Calculated properties

| crystal | space group | method | remark | result |
|---|---|---|---|---|
| body-centered cubic Ni | - | SevenNet-l3i5 (machine-learned potential) | doubtful: the cell is unstable against strain in DFT | elastic stiffness constant C11 195.9 GPa; elastic stiffness constant C12 240.4 GPa; elastic stiffness constant C44 146.5 GPa |
| Ir4Bi4TeS3 | R3 | PBEsol | - | m_e* 0.37 mₑ |